First-principles data

- rhombohedral Ba2Ca in R-3m: r²SCAN shear modulus 3.6 GPa, Young's modulus 9.5 GPa, Poisson ratio 0.34, density 2.96 g/cm³, hydrostatic bulk modulus 9.7 GPa, universal anisotropy index 4.9
- Sc3Hf3NbN8 in R-3m: r²SCAN shear modulus 165 GPa, Young's modulus 397 GPa, Poisson ratio 0.20, density 8.08 g/cm³, hydrostatic bulk modulus 221 GPa, universal anisotropy index 0.03
- orthorhombic Cs2Te2 in Pbam: r²SCAN+rVV10 shear modulus 10.1 GPa, Young's modulus 24.9 GPa, Poisson ratio 0.24, density 4.94 g/cm³, hydrostatic bulk modulus 15.6 GPa, universal anisotropy index 0.15
- monoclinic GaLa3Ni in C2/m: r²SCAN shear modulus 13.1 GPa, Young's modulus 35.8 GPa, Poisson ratio 0.37, density 6.90 g/cm³, hydrostatic bulk modulus 42.2 GPa, universal anisotropy index 2.3
- orthorhombic Ca2Cu2Ga in Immm: r²SCAN shear modulus 28.7 GPa, Young's modulus 73.4 GPa, Poisson ratio 0.28, density 4.49 g/cm³, hydrostatic bulk modulus 54.2 GPa, universal anisotropy index 0.82
- monoclinic Pd4ScSn in C2/m: r²SCAN shear modulus 34.4 GPa, Young's modulus 95.6 GPa, Poisson ratio 0.39, density 9.89 g/cm³, hydrostatic bulk modulus 146 GPa, universal anisotropy index 2.2
- orthorhombic Ag2GeSiTe4 in Fmm2: r²SCAN+rVV10 shear modulus 14.4 GPa, Young's modulus 38.6 GPa, Poisson ratio 0.34, density 5.74 g/cm³, hydrostatic bulk modulus 37.1 GPa, universal anisotropy index 1.5
- tetragonal Br2Na4O in I4/mmm: r²SCAN shear modulus 17.0 GPa, Young's modulus 42.6 GPa, Poisson ratio 0.25, density 2.98 g/cm³, hydrostatic bulk modulus 28.4 GPa, universal anisotropy index 0.27
- tetragonal C24H20O4PRe in I-4: r²SCAN+rVV10 shear modulus 4.1 GPa, Young's modulus 11.2 GPa, Poisson ratio 0.37, density 1.91 g/cm³, hydrostatic bulk modulus 13.4 GPa, universal anisotropy index 7.9
- tetragonal Al2BFe2Y in P4/mmm: r²SCAN shear modulus 87.8 GPa, Young's modulus 207 GPa, Poisson ratio 0.18, density 5.01 g/cm³, hydrostatic bulk modulus 108 GPa, universal anisotropy index 0.16
- La2TiIr4Ge3 in P-4m2: r²SCAN shear modulus 55.6 GPa, Young's modulus 149 GPa, Poisson ratio 0.34, density 11.6 g/cm³, hydrostatic bulk modulus 159 GPa, universal anisotropy index 0.05
- tetragonal Ba3IrO7 in P4/mbm: r²SCAN shear modulus 29.5 GPa, Young's modulus 79.2 GPa, Poisson ratio 0.34, density 6.85 g/cm³, hydrostatic bulk modulus 82.0 GPa, universal anisotropy index 4.3
- FeIrO4 in I41md: r²SCAN+U shear modulus 89.0 GPa, Young's modulus 236 GPa, Poisson ratio 0.33, density 8.17 g/cm³, hydrostatic bulk modulus 224 GPa, universal anisotropy index 2.6
- tetragonal CuInPt in P4/nmm: r²SCAN shear modulus 23.6 GPa, Young's modulus 66.9 GPa, Poisson ratio 0.42, density 12.4 g/cm³, hydrostatic bulk modulus 139 GPa, universal anisotropy index 1.0
- trigonal SeTe3Ti2 in P-3m1: r²SCAN+rVV10 shear modulus 19.7 GPa, Young's modulus 48.4 GPa, Poisson ratio 0.23, density 5.89 g/cm³, hydrostatic bulk modulus 25.6 GPa, universal anisotropy index 1.8
- LaCrMnC2 in I-4m2: r²SCAN shear modulus 72.4 GPa, Young's modulus 184 GPa, Poisson ratio 0.27, density 6.82 g/cm³, hydrostatic bulk modulus 131 GPa, universal anisotropy index 0.39